First-principles data

When the (100) surface of Y2IrNi (P21/m) (15.6 Å film) is calculated with DFT (LDA) (remark: doubtful: it includes the strain energy of another functional's geometry), the γ_surf is 1.3 J m-2.

We ran revTPSS on HgSbTeI(010) (Cm, #8) (film 10.6 angstroms in thickness) (remark: doubtful: it includes the strain energy of another functional's geometry) and found that its γ_surf is 0.3 J m-2.

When the (001) surface of ScPdSi (Pnma) (3.7 Å film) is calculated with SevenNet-l3i5 (machine-learned potential), the γ_surf is 1.5 J m-2.

In the lab, Al (fcc, Fm-3m) shows a mean surface energy of 1.1 J/m². When fcc aluminium(001) (film 8.0 angstroms in thickness) is calculated with PET-OMAD-S (machine-learned potential), the γ_surf is 1.1 J m-2.

We ran PET-OMAD-S (machine-learned potential) on the (100) surface of La2Zn2In (P4/mbm) (10.8 Å film) and found that its γ_surf is 0.9 J m-2.

When the (010) surface of Ta3Mo (Immm) (9.2 Å film) is calculated with PET-OMat-S (machine-learned potential), the γ_surf is 2.4 J m-2.

We ran hybrid DFT (HSE06) on the (010) surface of URuB4 (Cmmm) (9.3 Å film) (remark: doubtful: it includes the strain energy of another functional's geometry) and found that its γ_surf is 3.1 J m-2.

We ran WC on AgCu₂Zn₃(110) (P4/mmm, #123) (film 4.0 angstroms in thickness) and found that its γ_surf is 1.6 J m-2.

We ran MACE-MPA-0 (machine-learned potential) on Ta₄AlSi(100) (I422, #97) (film 12.4 angstroms in thickness) and found that its γ_surf is 2.5 J m-2.

When the (10-10) surface of Nb2Co3Al (P63/mmc) (8.4 Å film) is calculated with HSEsol (remark: doubtful: it includes the strain energy of another functional's geometry), the γ_surf is 3.0 J m-2.

When the (110) surface of RbScO2 (I-42d) (10.5 Å film) is calculated with DFT (PBEsol), the γ_surf is 1.0 J m-2.

When cesium tetrafluoroarsenite(100) (C2, #5) (film 7.6 angstroms in thickness) is calculated with HSEsol+SOC (remark: doubtful: it includes the strain energy of another functional's geometry), the γ_surf is 0.1 J m-2.